[DFT-r2SCAN] V_Hf in a-Hf41Si11N48, unweighted average over sites (remark: not checked against measurements; a learned potential made the glass; sites were chosen for an easy hop of the host's atom): vacancy migration energy by exchange with an adjacent Hf atom = 1.80 eV